{"compound": "Cl3 Na1", "space_group": "R-3m, No. 166", "system": "+0.5% [1-100] uniaxial strain", "method": "r2SCAN", "remark": "doubtful: the cells may differ in a second way, such as a distortion that only some of them made, so their differences needn't come from the stated change", "computed smallest direct gap [eV]": 2.635}
{"compound": "O7 Pb1 Ti3", "space_group": "P21/m, No. 11", "system": "+3% [010] uniaxial strain", "method": "HSE06", "computed smallest direct gap [eV]": 3.638}